When Al on Si's site next to Si on C's site in 4H-SiC (P63mc) (on the quasi-cubic site of C and the quasi-cubic site of Si, net spin 0 μB at charge +1 and 1 μB at charge 0) is calculated with HSE06, the (1+/0) donor level above the valence band is 0.72 eV and the donor ionization energy (1+/0) is 2.42 eV.
We ran dielectric-dependent range-separated hybrid r²SCAN on B_i (intralayer) in free-standing monolayer 1T-PtSe<sub>2</sub> (remark: such values missed their lab check) and found that its (1+/0) donor level above the valence band is 0.69 eV, its donor ionization energy (1+/0) is 1.78 eV, its ε(+1/0) vs. vacuum is -5.75 eV, its acceptor ionization energy (0/1-) is 1.76 eV, its (0/1-) acceptor level below the conduction band is 0.71 eV and its ε(0/-1) vs. vacuum is -4.68 eV.
We ran G0W0@r²SCAN + r²SCAN+rVV10 relaxation energies on the point defect Cu<sub>Sb</sub> in antimonselite (Sb<sub>2</sub>Se<sub>3</sub>) (Wyckoff 4c, CN = 5 (Se), d<sub>avg</sub> = 2.84 Å) (remark: a charge may not be stable; less sure for a partly filled d or f shell; not converged with the cell's size; not checked against measurements) and found that its (1-/2-) double acceptor level above the valence band is 0.43 eV.
When Ir on Si's site in diamond cubic Si (Fd-3m) (net spin 0 μB at charge +1 and 1 μB at charge 0) is calculated with HISS (remark: this method missed its lab check), the (1+/0) donor level above the valence band is 0.71 eV and the donor ionization energy (1+/0) is 0.71 eV. As measured, Si (Fd-3m) has a defect level below the conduction band of 0.62 eV (for Ir, donor, substitutional, DLTS).
We ran r²SCAN with HSE06 band edges + a polaron self-interaction correction on the point defect Sr<sub>In</sub> in ordered In<sub>0.25</sub>Al<sub>0.75</sub>As (P-43m) (alloy with an ordered atomic arrangement) (remark: may be too deep; this method missed its lab check) and found that its acceptor ionization energy (0/1-) is 0.63 eV and its (0/1-) acceptor level below the conduction band is 1.52 eV.
When the in-layer Mo interstitial in free-standing MoSi<sub>2</sub>N<sub>4</sub> monolayer is calculated with HSE06 (remark: the same atoms are lower as another defect; such values missed their lab check), the (1+/0) donor level above the valence band is 0.70 eV, the donor ionization energy (1+/0) is 1.59 eV, the ε(+1/0) vs. vacuum is -5.10 eV, the acceptor ionization energy (0/1-) is 2.58 eV, the (0/1-) acceptor level below the conduction band is -0.29 eV and the ε(0/-1) vs. vacuum is -3.22 eV.
When Si on Al's site next to a vacancy of O in rhombohedral LaAlO3 (R-3c) (in its lowest form at each charge) is calculated with r2SCAN (remark: the pair may not be bound; not checked against measurements), the (3+/2+) triple donor level above the valence band is 2.72 eV.
We ran r²SCAN+rVV10 with HSE06 band edges on interstitial Cl in GeAsSe (Pnna) (remark: a lower state may be missing; a charge may not be stable) and found that its (1+/0) donor level above the valence band is 1.28 eV, its donor ionization energy (1+/0) is 0.99 eV, its acceptor ionization energy (0/1-) is 1.32 eV and its (0/1-) acceptor level below the conduction band is 0.94 eV.
We ran HISS on the point defect Mo<sub>Al</sub> in corundum (Al<sub>2</sub>O<sub>3</sub>) (M<sub>tot</sub> = 1 μ_B at q = -2, M<sub>tot</sub> = 0 μ_B at q = -3) (remark: this method missed its lab check) and found that its (2-/3-) triple acceptor level above the valence band is 8.77 eV and its (2-/3-) triple acceptor level below the conduction band is 0.67 eV.
When interstitially incorporated Rh in amorphous Al<sub>2</sub>SiO<sub>5</sub> (ground-state site in each structural model, averaged over models) is calculated with r²SCAN+rVV10 on r²SCAN geometries (remark: not checked against measurements; a learned potential made the glass), the (3+/2+) triple donor level above the valence band is 0.18 eV, the (2+/1+) double donor level above the valence band is 1.21 eV, the (1+/0) donor level above the valence band is 2.49 eV and the acceptor ionization energy (0/1-) is 2.87 eV.
We ran DD-RSH-CAM on the point defect Pt<sub>i</sub> in B-Nb<sub>2</sub>O<sub>5</sub> (C2/c) (remark: a lower state may be missing; spin-orbit coupling matters here, and is left out; less sure for a partly filled d or f shell; this method missed its lab check) and found that its (4+/2+) transition level above the valence band is 3.19 eV and its (4+/2+) transition level below the conduction band is 1.63 eV.
We ran r2SCAN on a vanadium substitutional on Y in cubic Y<sub>2</sub>O<sub>3</sub> (Y site surrounded by 6 O atoms averaging 2.28 Å away, m<sub>tot</sub>(q = +3) = 1 μB, m<sub>tot</sub>(q = +2) = 0 μB) (remark: one charge would lose its carrier to a band; the host itself traps this carrier about as well; this method missed its lab check) and found that its (3+/2+) triple donor level above the valence band is -0.39 eV and its (3+/2+) triple donor level below the conduction band is 5.06 eV.
We ran r2SCAN on the point defect Y<sub>C</sub> in cubic diamond (C) (M<sub>tot</sub> = 0 μ_B at q = +1, M<sub>tot</sub> = 1 μ_B at q = 0) (remark: the spin is unsure; may be a broken-symmetry spin state; this method missed its lab check) and found that its (1+/0) donor level above the valence band is 0.72 eV and its donor ionization energy (1+/0) is 3.64 eV.
When the point defect I<sub>P</sub> in cubic AlP is calculated with G0W0@r²SCAN + r²SCAN relaxation energies (remark: a charge may not be stable; not converged with the cell's size; not checked against measurements), the (2+/1+) double donor level above the valence band is 2.07 eV and the (1+/0) donor level above the valence band is 2.30 eV.
When the point defect Ga<sub>i</sub> in cubic GaP (M<sub>tot</sub> = 0 μ_B at q = +3, M<sub>tot</sub> = 1 μ_B at q = +2) is calculated with DD-r²SCAN, the (3+/2+) triple donor level above the valence band is 0.27 eV and the (3+/2+) triple donor level below the conduction band is 2.09 eV.
When the point defect Sb<sub>Mg</sub> in ordered Mg<sub>0.25</sub>Zn<sub>0.75</sub>Se (P-43m) (alloy with an ordered atomic arrangement) is calculated with G0W0@r²SCAN + r²SCAN relaxation energies (remark: a charge may not be stable; an unsure finite-size correction; the host's gap may be too narrow; not converged with the cell's size; not checked against measurements), the (3+/2+) triple donor level above the valence band is 0.30 eV.
When the point defect O<sub>i</sub> in A-La<sub>2</sub>O<sub>3</sub> (M<sub>tot</sub> = 1 μ_B at q = -1, M<sub>tot</sub> = 0 μ_B at q = -2) is calculated with DD-r²SCAN (remark: one charge is never the lowest (negative U)), the (1-/2-) double acceptor level above the valence band is 2.17 eV and the (1-/2-) double acceptor level below the conduction band is 3.86 eV.
When the H<sub>i</sub>–W<sub>Hf</sub> pair in m-HfO<sub>2</sub> (net spin moment: 2 μB for charge -1, 1 μB for charge -2, metastable defect configuration for charge -2) is calculated with HSE06, the (1-/2-) double acceptor level above the valence band is 5.58 eV and the (1-/2-) double acceptor level below the conduction band is 0.14 eV.
We ran HSE06 on Pd on In's site in bixbyite In2O3 (Ia-3) (on the In site with 6 O neighbours at a mean 2.18 Å, net spin 0 μB at charge +1 and 1 μB at charge 0) and found that its (1+/0) donor level above the valence band is 2.27 eV and its donor ionization energy (1+/0) is 0.34 eV.
When interstitial Rh in a-Si:H with 10 at.% H (ground-state site in each structural model, averaged over models) is calculated with DD-PBE0 on r²SCAN geometries (remark: not checked against measurements; a learned potential made the glass; a charge between them is left out, as it didn't stay on the guest), the (1+/1-) transition level above the valence band is 0.71 eV.
When interstitial O in amorphous In-Ga oxide (In:Ga = 1:5) (at a site where it rests at charge 0 as a peroxide ion, with O bonded to Ga at 1.87 Å, Ga at 2.12 Å, and O bonded to Ga at 1.89 Å) is calculated with r2SCAN (remark: a learned potential made the glass; not checked against measurements, and a related check on crystals missed; one site in one model; includes a lasting rearrangement of the glass), the (0/2-) transition level above the valence band is 0.77 eV.
When interstitially incorporated Ir in amorphous Nb<sub>2</sub>O<sub>5</sub> (ground-state site in each structural model, averaged over models) is calculated with HSE06 on r²SCAN geometries (remark: not checked against measurements; a learned potential made the glass), the (3+/1+) transition level above the valence band is 2.83 eV.
When the point defect N<sub>O</sub> in argutite (GeO<sub>2</sub>) (net spin moment: 0 μB for charge +5, 1 μB for charge +4, metastable defect configuration for charge +5) is calculated with DD-r²SCAN (remark: it has rearranged away from the named sites; the same atoms are lower as another defect; an unsure charge correction), the (5+/4+) transition level above the valence band is 0.46 eV and the (5+/4+) transition level below the conduction band is 4.54 eV.
We ran G0W0@r²SCAN + r²SCAN+rVV10 relaxation energies on interstitial Si in Mg3CdTe4 (P-43m) (an ordered alloy) (remark: a lower state may be missing; spin-orbit coupling matters here, and is left out; a charge may not be stable; the host's gap may be too narrow; not converged with the cell's size; not checked against measurements) and found that its (1-/2-) double acceptor level above the valence band is 3.10 eV.
We ran HISS on the point defect V<sub>Mg</sub> in B1 MgO (M<sub>tot</sub> = 2 μ_B at q = 0, M<sub>tot</sub> = 1 μ_B at q = -1) (remark: this method missed its lab check) and found that its acceptor ionization energy (0/1-) is 1.30 eV and its (0/1-) acceptor level below the conduction band is 6.51 eV.
We ran r2SCAN on the point defect As<sub>Ga</sub> in CuAu-I ordered In<sub>0.5</sub>Ga<sub>0.5</sub>As (M<sub>tot</sub> = 0 μ_B at q = +2, M<sub>tot</sub> = 1 μ_B at q = +1) (remark: this method missed its lab check) and found that its (2+/1+) double donor level above the valence band is 0.01 eV and its (2+/1+) double donor level below the conduction band is 0.29 eV.
We ran r²SCAN+rVV10 with HSE06 band edges on Al on Ge's site in Ge4SeS3 (P-1) (an ordered alloy, on the 2i site with 3 S neighbours at a mean 2.44 Å) (remark: a charge may not be stable; this method missed its lab check) and found that its (1+/0) donor level above the valence band is 0.67 eV, its donor ionization energy (1+/0) is 0.95 eV, its acceptor ionization energy (0/1-) is 0.84 eV and its (0/1-) acceptor level below the conduction band is 0.77 eV.
We ran HISS on the point defect Au<sub>Zr</sub> in monoclinic ZrO<sub>2</sub> (P2<sub>1</sub>/c) (M<sub>tot</sub> = 1 μ_B at q = -4, M<sub>tot</sub> = 0 μ_B at q = -5) (remark: it has rearranged away from the named sites; one charge is never the lowest (negative U); an unsure charge correction; this method missed its lab check) and found that its (4-/5-) transition level above the valence band is 4.76 eV and its (4-/5-) transition level below the conduction band is 1.38 eV.
We ran r2SCAN on B on Al's site next to Sc on Al's site in wurtzite AlN (P63mc) (in its lowest form at each charge) (remark: not checked against measurements) and found that its acceptor ionization energy (0/1-) is 4.87 eV, its pressure dependence of the (0/-1) level above E<sub>V</sub>, d(E<sub>T</sub> − E<sub>V</sub>)/dP is 13 meV/GPa and its linear pressure coefficient of E<sub>CBM</sub> − ε(0/-1) is 29 meV/GPa.
We ran HSE06 on the point defect Pd<sub>Cd</sub> in zinc-blende CdTe (F-43m) (remark: spin-orbit coupling matters here, and is left out; less sure for a partly filled d or f shell) and found that its (1+/0) donor level above the valence band is 0.13 eV, its donor ionization energy (1+/0) is 1.45 eV, its acceptor ionization energy (0/1-) is 0.74 eV and its (0/1-) acceptor level below the conduction band is 0.84 eV.
We ran HSE06 on Y on Ca's site in CaF2 (Fm-3m) (net spin 1 μB at charge 0 and 0 μB at charge -1, in a metastable form at charge -1) (remark: one charge is never the lowest (negative U); one charge would lose its carrier to a band) and found that its acceptor ionization energy (0/1-) is 9.52 eV and its (0/1-) acceptor level below the conduction band is -0.08 eV.
We ran rev-vdW-DF2 on CH3 on Te's site in free-standing monolayer 2H-MoTe2 (remark: the same atoms are lower as another defect; such values missed their lab check) and found that its (1-/2-) double acceptor level above the valence band is 1.69 eV, its (1-/2-) double acceptor level below the conduction band is -0.58 eV and its ε(-1/-2) vs. vacuum is -3.39 eV.